Computed values

H/Ge(100)-(2×1) at one H per dimer atom, reaction GeH4 → GeH3* + H*, 1.28 nm² cell / r2SCAN+rVV10 / Ge-Ge separation at the saddle point (bond formed in the reaction): 3.68 Å / H–Ge separation at the saddle point for the bond that forms: 1.90 Å / d_TS(Ge–H) of the bond cleaved in the reaction: 1.57 Å / lower bound on the imaginary frequency of the transition state: 94 cm-1